r2SCAN+U gives tetragonal VHfBa2O6 (No. 139) a number of electrons in occupied 2p states per O atom of 5.1 and an oxygen 2p band centre (filled states only, valence band top at zero) of -3.07 eV.

r2SCAN meta-GGA predicts that MnCo3H4 (Pm-3m) has a number of electrons in occupied 3d states per Mn atom of 5.8, a mean energy of the filled manganese 3d states measured from the Fermi level of -2.84 eV, a number of electrons in occupied 3d states per Co atom of 7.9, a mean energy of the filled cobalt 3d states measured from the Fermi level of -2.18 eV, a number of electrons in occupied 1s states per H atom of 1.2 and a mean energy of the filled hydrogen 1s states measured from the Fermi level of -8.12 eV.

r2SCAN+rVV10 predicts that CuMnTeSe (R3m) has a number of electrons in occupied 5p states per Te atom of 4.6, a mean energy of the filled tellurium 5p states measured from the Fermi level of -2.71 eV, a number of electrons in occupied 4p states per Se atom of 5.0 and a mean energy of the filled selenium 4p states measured from the Fermi level of -3.12 eV.

r2SCAN meta-GGA predicts that K2Ge(IO3)6 (R-3) has a number of electrons in occupied 3p states per K atom of 6.0, a potassium 3p band centre (filled states only, valence band top at zero) of -10.79 eV, a number of electrons in occupied 4s states per Ge atom of 0.6, a germanium 4s band centre (filled states only, valence band top at zero) of -8.37 eV, a number of electrons in occupied 4p states per Ge atom of 1.0 and a germanium 4p band centre (filled states only, valence band top at zero) of -5.38 eV.